DFT results

Within HSE12, ullmannite-type IrBiTe is found to have a calculated band gap of 1.20 eV.

Within DFT-PBEsol, the point defect Ni_Co (site 3 of 3) in TaCo3 in I4/mmm (1 in every 24 substituted) is found to have a density of states within about 0.4 eV of the Fermi level of 1.252 states/eV per atom.